Simulation summary

C9H13Cl2CoNS2 (P-1) by r²SCAN+rVV10 shifted to the HSE06 gap => direct absorption edge (α = 1 μm⁻¹) 3.56 eV, theoretical energy difference ΔE (absorption onset minus band gap) 0.05 eV, direct absorption edge (α = 10 μm⁻¹) 5.06 eV, direct-transition absorption coefficient α(589 nm) 0.00 per μm, theoretical maximum power conversion efficiency of a 0.5 μm thick solar cell from direct absorption 0.6 %
CaMn2I6 (P-31m) by r²SCAN+U+rVV10 => K_0 17 GPa
Co3NiP2 (Pmc2_1) by r²SCAN => mean Bader charge on cobalt atoms 0.20 e, mean Bader charge on nickel atoms 0.29 e, mean Bader charge on phosphorus atoms -0.44 e
CoSnSe3 (P21/m) by r²SCAN+rVV10 => density of states at the Fermi level with spin-orbit coupling 0.33 per eV per atom